First-principles data

| Formula | Case | Method | Remark | Reaction energy per molecule (from the uncoated surface and the gas, negative if favourable) [eV] | Reaction energy per area (from the uncoated surface and the gas, negative if favourable) [eV/nm²] | Work function of the uncoated surface [eV] |
|---|---|---|---|---|---|---|
| bare TiN(100) surface | ordered monolayer of the thiol C12H23F3S (R-SH → RS* + ½ H2, R = 12,12,12-trifluorododecyl), molecules packed at 3.74 per nm², 1 to a cell | rev-vdW-DF2 | not checked against measurements | -2.06 | -7.7 | 3.20 |